Simulation summary

crystal; system; theory; remark; energy as a hydroxyl beside two trapped electrons less that as a hydride (charge -1) [eV]
H interstitial in an amorphous In-Al mixed oxide (In:Al = 2:1 by moles of metal); mean across sites; r²SCAN; "a learned potential made the glass; not checked against measurements; some of its traps are shallow in r2SCAN, and may ionise in a larger cell"; -0.44